crystal; symmetry; system; functional; remark; result
undercoordinated C site (three Si neighbors, one dangling bond) to which Cl has been added near the boundary between Al2O3 and 4H-SiC(0001); -; 1.0 Å into the 4H-SiC from interface 2, the C face, (000-1), of 4H-SiC against Al2O3; HSE06; "one site in one model; this method missed its lab check"; C-13 Fermi contact hyperfine constant A_iso of the most spin-polarized atom, charge state -1 89.5 MHz
hydroxylated hexagonal La2O3(0001) (10.0 OH/nm²); -; "O atom (in C5H7O2; bonded to C, and to 2 La of the surface) of reacted acetylacetone (enol) (split into C5H7O2 (on La) and H (on O)), coverage 0.83 per nm²"; r2SCAN ΔSCF on r2SCAN+rVV10 geometries; "not checked against measurements; one of several forms of this termination; the surface is metastable, as it has a lower form; other products may be lower"; initial-state part of the O 1s shift (relative to O bonded to C in gaseous Hacac) -0.49 eV
wurtzite ZnO; No. 186; Co_Zn, net spin 4 μB at charge +1 and 3 μB at charge 0; DD-r2SCAN + one-dimensional multiphonon theory with HSE06 coupling; "other routes probably dominate; such values missed their lab check badly, and real capture can be far faster"; hole capture cross-section σp at room temperature via direct multiphonon emission, defect charge q = 0 before capture 3.9e-18 cm²
interstitially incorporated O close to where an amorphous HfO2 film meets a single layer of MoS2; -; 0.1 Å into the monolayer MoS2 from interface 2, bonded to 3 Hf at charge +2, bonded to 3 Hf at charge -2; HISS; "one site in one model; a metastable level in HSE06; the defect moves or rebonds away from this site; its depth differs with its charge; the same calculation in HSE06 missed its lab check"; trap energy above the valence band of 1L MoS2, -1/-2 transition 1.26 eV